Calculations on an O atom (bonded to 2 In and 2 Zn; 2.95 Å from the defect) at an O vacancy holding one H (charge +1; as H on metal; the missing O was bonded to 3 In and 1 Zn; nearest metals Zn at 2.1 Å, In at 2.1 Å, In at 2.6 Å, In at 3.1 Å and In at 3.2 Å) in amorphous ternary oxide containing indium and zinc in a mole ratio of 1 to 2 with HSE06 on r²SCAN geometries (remark: such values missed their lab check; a learned potential made the glass) yield a ¹⁷O NMR quadrupolar coupling parameter C_Q of 2.92 MHz.

Calculations on Ge on Si's site next to N on O's site in alpha-quartz SiO2 (P3221) (charge +1, spin 1, about C1 symmetry, nucleus: O with 2 Si at 1.58 to 1.63 Å, 2.65 Å from the atom with the most spin) with HSE06 hybrid DFT yield a local p-channel spin population (PAW-sphere projection) of 0.027 electrons.

Calculations on W at the (11-23)[1-100] symmetric tilt grain boundary in hcp Ru (substituting for Ru, 1.21 solute atoms per nm²) with r2SCAN meta-GGA yield a d_min(W-Ru) of 2.65 Å, a Bader charge on the tungsten solute of 0.86 e and an extra boundary-normal displacement of the grains compared with the clean boundary (positive = expansion) of 0.01 Å.

Calculations on vacancy-compensated Mg-doped Pca2₁ Hf0.5Zr0.5O2, Mg on 3.12% of cation sites and vacancies on 1.56% of O sites ((111) film, 0% biaxial strain, Zr16Hf15MgO63 SQS cell, homogeneous polarization switching via the tetragonal phase) with HSE06 on r²SCAN+rVV10 geometries (remark: not checked against measurements) yield a polarisation switching barrier of 46.9 meV per formula unit.

With r²SCAN+rVV10, we obtain for a surface Si atom (bonded to H and 3 Si; 0.3 Å below the adsorbate-free surface's top heavy atom) beside reacted AsH3 (split into AsH2 (on Si) and H (on Si)) on p(2×2) asymmetric-dimer reconstruction of clean Si(100) (surface coverage 0.85 nm⁻²) (remark: other products may be lower) an interatomic distance between bonded Si and H atoms of 1.49 Å, a minimum Si–Si bond length of 2.35 Å and a largest bond length d(Si–Si) of 2.38 Å.

Calculations on one copper adatom on a 1×1 commensurate tungsten overlayer two atomic layers thick on Mo(110) with transition-state theory on PBEsol with r²SCAN+rVV10's prefactor (remark: not checked against measurements; the added element's arrangement is assumed) yield a site-to-site jump frequency per path along the easiest direction at 25 °C of 3.7e+06 s⁻¹, a site-to-site jump frequency per path along the easiest direction at 100 °C of 4.5e+07 s⁻¹, a site-to-site jump frequency per path along the easiest direction at 250 °C of 7.7e+08 s⁻¹ and a site-to-site jump frequency per path along the easiest direction at 400 °C of 3.7e+09 s⁻¹.

Calculations on a Cd_Hf center in monoclinic HfO2 (under the most favourable growth conditions for the dopant, Δμ_Cd = -1.42 eV and Δμ_Hf = -9.21 eV relative to the elemental phases) with r²SCAN with HSE06 band edges (remark: not checked against measurements) yield a defect formation energy of the 0 charge state for E_F at the valence band edge of 3.83 eV, a defect formation energy of the -2 charge state for E_F at the valence band edge of 5.91 eV and a defect formation energy at mid-gap of 0.23 eV.

With r2SCAN meta-GGA, we obtain for Cu (#225) ([100] tensile test under a steady hydrostatic tensile preload of 2 GPa, otherwise free to deform, stress and strain zeroed after preloading) (remark: past the first instability in r2SCAN) a σ_true (tension, ε = 37.5%) of 25.8 GPa, a σ_true (tension, ε = 40%) of 25.6 GPa and a σ_true (tension, ε = 42.5%) of 25.1 GPa.

With harmonic transition-state theory on RPBE//rev-vdW-DF2, we obtain for splitting of chemisorbed SiHCl3 into adsorbed SiHCl2 and a chlorine adatom on Si-terminated MoSi2(112) with the tetragonal structure a log10 of the backward rate constant in site⁻¹ s⁻¹ at 300 °C and unit coverages of -5.3 and a base-10 logarithm of the reactive sticking coefficient at 300 °C of -12.8.

With LAK on r²SCAN geometries, we obtain for an O atom (bonded to 2 In and 1 Ga at 1.83 to 2.23 Å) in a-InGaZnO4 (low density, 5.53 g/cc) (non-defective cell, melt-quench realization 5) (remark: such values missed their lab check; a learned potential made the glass) a ¹⁷O NMR quadrupolar coupling parameter C_Q of 5.29 MHz.

Calculations on wurtzite ZnO with Ca on 8.33% of the cation sites ((0001) film at -2% biaxial strain, one quasi-random Zn44Ca4O48 cell) with r2SCAN meta-GGA (remark: not checked against measurements) yield a unit-cell dimension a of 3.216 Å and a c of 5.343 Å.

With r²SCAN+rVV10, we obtain for a gallium dangling bond back-bonded to three nitrogen atoms near the interface of Si3N4 on polar GaN faces (0.6 Å into the GaN from interface 1, the Ga face, (0001), of GaN against Si3N4, total charge 0, reaction: Ga-H + H′2 → Ga-H′ + HH′) (remark: one path at one site in one model; the H2 is bound to the site; the end is hardly a minimum; not checked against measurements) a relative energy of the final state (zero = neutral passivated site alone + H2 gas) of 1.42 eV.

With r2SCAN meta-GGA, we obtain for cleavage on the (100) plane of Nb (Im-3m) (cut between atomic planes 1.65 Å apart) a rigid-body separation energy E_sep at a crack opening of 0.15 Å of 0.094 J/m2, a rigid-body separation energy E_sep at a crack opening of 0.3 Å of 0.345 J/m2, a rigid-body separation energy E_sep at a crack opening of 0.45 Å of 0.697 J/m2, a rigid-body separation energy E_sep at a crack opening of 0.6 Å of 1.104 J/m2, a rigid-body separation energy E_sep at a crack opening of 0.8 Å of 1.689 J/m2 and a rigid-body separation energy E_sep at a crack opening of 1.05 Å of 2.403 J/m2.

Calculations on gaseous Ga(tfac)3 (tfac: trifluoroacetylacetonato) with PBE0-D3(BJ) yield a permanent dipole moment of 3.66 D, a HOMO level of -7.47 eV, a computed frontier orbital energy gap of 5.17 eV, a ZPE correction to the electronic energy of 713.2 kJ/mol, an absolute entropy at 298 K (standard state) of 840 J/(mol K) and a harmonic wavenumber of the most intense infrared absorption of 1681 cm-1.

Calculations on an O atom (of a hydroxyl; neighbours Ga at 1.89 Å (which has 4 O), Ga at 1.99 Å (5 O); H at 0.985 Å; 0.98 Å from the defect) at interstitial H (charge +1; as a hydroxyl; nearest metals Ga at 2.4 Å, Ga at 2.5 Å, Ga at 2.8 Å, Ga at 3.3 Å and Ga at 3.3 Å) in Ga2O3 (amorphous) with HSE06 on r²SCAN geometries (remark: such values missed their lab check; a learned potential made the glass; includes a lasting rearrangement of the glass; the sign means little, as η is near 1) yield a ¹⁷O NMR quadrupolar coupling parameter C_Q of 6.02 MHz and an EFG asymmetry parameter η of 0.90.

With r²SCAN+rVV10, we obtain for Si2Cl6 on β-Si3N4(0001) with surface coverages of 6.0 OH/nm² and 6.0 NH/nm² (non-dissociative adsorption, θ = 0.67 nm⁻²) (remark: partly dissociated, with a bond stretched by over 18%; the surface is metastable, as it has a lower form; a bond of the surface opens) a surface deformation energy of 2.06 eV, an adsorbate preparation energy of 3.21 eV, an interaction energy of the deformed adsorbate and surface of -6.19 eV and an adsorption energy contribution from nonlocal vdW correlation of -0.58 eV.

With r2SCAN meta-GGA, we obtain for V_O-N_O in corundum (Al2O3) (charge -1, C1 symmetry, atom: the defect's N, with 4 Al as neighbours) an ω_E (stiffest axis, all other atoms clamped) of 849 cm-1, a ν̃_E (intermediate-stiffness axis, all other atoms fixed) of 737 cm-1 and an Einstein wavenumber along the softest principal axis (all other atoms fixed) of 563 cm-1.

With B2GP-PLYP-D3(BJ)//ωB97X-D3(BJ), we obtain for the gas-phase dissociation MoO2(Me-amd) → MoO2 + Me-amd (Me-amd: N,N'-dimethylacetamidinato) (remark: not checked against measurements) a bond dissociation energy at 0 K of 5.29 eV.

Calculations on hexagonal 2H-MoS2 (P63/mmc) with S sites 2.08% occupied by As (7.7×10²⁰ dopants/cm³) (periodically doped bulk layered solid, neutral dopants, cell held at the pristine r2SCAN+rVV10 size and shape, no spin-orbit interaction) with r²SCAN on r²SCAN+rVV10 geometries (remark: not checked against measurements) yield a distance of E_F below the VB edge of 0.361 eV and a conduction band minimum relative to the Fermi level of 1.333 eV.

With PBE0-D3(BJ) on r²SCAN+rVV10 geometries, we obtain for the reaction Si-O + H2O → Si-OH + H-O of one molecule with one Si-O bond in amorphous phase of Al2SiO5 (scission of one typical 1.66 Å bond, first shell of attacked Si: 4 O, of departing O: 1 Si + 2 Al, O-centered angles involving this bond 106° and 116°) (remark: a learned potential made the glass; the highest of 2 saddles; the attacked bond doesn't fully break; a higher saddle may lie on the way) a computed electronic gap of the cell at k = 0 in the transition state (TS) of 6.50 eV.

With scalar-relativistic PBE0, we obtain for an isolated pair of neutral Mo and Cs atoms (lowest electronic state found, relative to the separate atoms) (remark: not checked against measurements) a two-body interaction energy at 0.8 Å separation of 653.7 eV, a two-body interaction energy at 0.9 Å separation of 418.6 eV, a two-body interaction energy at 1 Å separation of 276.3 eV, a two-body interaction energy at 1.1 Å separation of 184.6 eV, a two-body interaction energy at 1.2 Å separation of 124.2 eV and a two-body interaction energy at 1.3 Å separation of 84.33 eV.

With r2SCAN meta-GGA, we obtain for vacancy-mediated migration of Ni in Ti5Si3 (#193) (substituting for Ti, as a complex with a vacant Ti site) (remark: not checked against measurements; a lower electronic state may exist; activation energies built on it missed their lab check) a migration barrier E_m (∥ [001]) of 2.50 eV and a maximum saddle-point energy of the dopant-moving jumps, with the lowest dopant–vacancy pair as zero of 1.71 eV.

Calculations on Heusler ScPd2Ga (at the r2SCAN equilibrium geometry) with r²SCAN + Boltzmann transport with a constant mean free path (remark: not checked against measurements; the lattice has imaginary phonons at 295 K in one or more functionals) yield a transverse ordinary magnetoresistance Δρ/ρ_0 (three-axis mean, B × mean free path = 100 T·nm) of 0.92 %, a transverse ordinary magnetoresistance Δρ/ρ_0 (three-axis mean, B × mean free path = 1000 T·nm) of 27 %, a longitudinal orbital magnetoresistance Δρ/ρ at Bℓ = 100 T nm, averaged over three axes of 0.31 % and a longitudinal orbital magnetoresistance Δρ/ρ at Bℓ = 1000 T nm, averaged over three axes of 8.1 %.

Calculations on the product complex for the gas-phase ligand-exchange reaction InCl3 + AlI3 → InCl2I + AlClI2 (total electron spin 0) with ωB97X-D3(BJ) yield a separation of the aluminum and chlorine atoms between which the reaction forms a bond of 2.09 Å and a bond order (Mayer) of the Al–Cl bond formed on going from reactants to products of 1.25.